Calculated properties

Hf$_2$Ge (space group I4/mcm, tetragonal)
functional: PET-MAD-S 1.6 (machine-learned potential)
remark: without LO-TO splitting
highest zone-center phonon frequency: 234 cm⁻¹